crystal & space group & theory & remark & compression modulus [GPa] & observed \\
\hline
NbOIBr & P1 & rVV10 & - & 31 & - \\
Pd4AlGa3 & Im-3m & MACE-MPA-0 (machine-learned potential) & - & 133 & - \\
Br$_{3}$PSr$_{3}$ & Pm-3m, cubic & PET-MAD-S 1.6 (machine-learned potential) & - & 32 & - \\
Cd$_{2}$O$_{3}$Sr & P-3m1, trigonal & PET-OMAD-S (machine-learned potential) & - & 116 & - \\
B$_{4}$Ni$_{3}$W & Cm, monoclinic & PBEsol & - & 288 & - \\
InAl3P3Sb & Pmm2 & SG4 & - & 73 & - \\
Ga$_{3}$NiSc$_{2}$ & P3m1, trigonal & PBEsol & - & 97 & - \\
As$_{3}$B$_{5}$PSb & R3m, rhombohedral & PBEsol & - & 135 & - \\
TaTiZnGa & I-4m2 & PET-MAD-S 1.6 (machine-learned potential) & - & 130 & - \\
Be2MgCdSe4 & I-4 & HISS & - & 66 & - \\
InMgRh$_{2}$ & Fm-3m, cubic & r²SCAN & - & 155 & - \\
NbNi2Ag & P4/mmm & PBEsol & - & 177 & - \\
Al$_{2}$Pt$_{4}$ScTi & P4/mmm, tetragonal & MACE-MPA-0 (machine-learned potential) & doubtful: it relaxed to a cell whose proportions differ from the given one's by over 8% & 177 & - \\
Ge$_{4}$SeSn$_{2}$Te$_{5}$ & P3m1, trigonal & PET-MAD-S 1.6 (machine-learned potential) & - & 28 & - \\
body-centered cubic Sr & - & PET-OMAD-S (machine-learned potential) & - & 12 & Sr (Fm-3m): bulk modulus 11.7 GPa \\
CaGa$_{3}$Ir & I4mm, tetragonal & PBEsol & - & 80 & - \\
Al$_{3}$CuNiPt & P4mm, tetragonal & PBEsol & - & 164 & - \\
Ni$_{3}$O$_{4}$Pd & Fmmm, orthorhombic & PET-OMAD-S (machine-learned potential) & - & 188 & - \\
AsCHf$_{2}$ & R3m, rhombohedral & PBEsol & - & 178 & - \\
BiIn$_{2}$SbSe$_{4}$ & P2/m, monoclinic & PET-OMAD-S (machine-learned potential) & - & 45 & - \\
Ca$_{2}$O$_{7}$V$_{2}$ & C2/m, monoclinic & r²SCAN & - & 80 & - \\
Al$_{2}$CuSe$_{4}$ & I-42m, tetragonal & r²SCAN & - & 44 & - \\
PdSbSr & P6$_{3}$/mmc, hexagonal & PBEsol & - & 61 & - \\
CdMgO$_{6}$Zn$_{4}$ & P3m1, trigonal & PBEsol & - & 130 & - \\
K3Au2Br & P4/mmm & MACE-MPA-0 (machine-learned potential) & - & 14 & - \\
H$_{2}$Rb$_{2}$SSe & Pm, monoclinic & SevenNet-l3i5 (machine-learned potential) & - & 8 & - \\
HfZn2Sb & I-4m2 & MACE-MPA-0 (machine-learned potential) & - & 109 & - \\
Mo$_{2}$Nb$_{3}$Ru & P4/mmm, tetragonal & PET-OMAD-S (machine-learned potential) & - & 215 & - \\
As$_{2}$AuBa$_{2}$Li & P-6m2, hexagonal & PBEsol & - & 49 & - \\
Al$_{2}$TaW & Pm, monoclinic & r²SCAN & - & 184 & - \\
Ac$_{2}$H$_{4}$S$_{2}$Sr & I4/mmm, tetragonal & SevenNet-0 (machine-learned potential) & - & 64 & - \\
AlO$_{3}$Sc & R-3, rhombohedral & PBEsol & - & 209 & AlO3Sc (orthorhombic perovskite, Pnma): bulk modulus 232 GPa (298 K) \\